DFT results

compound & case & functional & remark & ΔE$_{sub}$ [eV] \\
\hline
cubic BaSi$_{2}$ & Au atom occupying a Si lattice site, substitution level 1/16 & DFT (PBEsol) & doubtful & -0.86 \\